Calculated properties

DD-RSH-CAM gives a substitutional Br impurity at the Sb site (Br_Sb) in Al4Sb3As in No. 215 (alloy with an ordered atomic arrangement) a distance from the Br atom to its nearest neighbour, Al (charge 0) of 2.49 Å and a displacement of the Br atom from the lattice site (charge 0) of 0.98 Å.